Task: estimate the HSE06-D3(BJ)//r²SCAN+rVV10 result for the reaction O-H* + B(NMe2)3 → O-B(NMe2)2* + HNMe2 (first ligand exchange) on hydroxylated α-Al2O3(0001), with 15.3 bridging OH per nm² (1.37 nm² cell) (remark: not checked against measurements).
Answer: adsorption energy before reaction (negative if bound) -0.86 eV, reaction energy (from the separated reactants to the separated products) 0.25 eV, reaction energy (from the separated reactants to the separated products, at the best site found) 0.06 eV, reaction energy (from the separated reactants to the adsorbed products, before desorption) -0.25 eV and desorption energy of the gaseous product 0.50 eV